otherwise hydrogen-saturated 2×1 silicon (001) surface, band of the umbrella of SiH3 bonded to Ge (one mode per cell) at the reacting site after the step SiH3Cl(g) → SiH3* + Cl* (at neighbouring atoms of two dimers in one row (bare Ge and bare Ge)), 2.4 nm² surface cell | PBEsol (remark: not checked against measurements; the product may have lower forms; rough, from few k-points) | integrated IR absorption intensity per cell, summed over both in-plane polarisations: 130 km/mol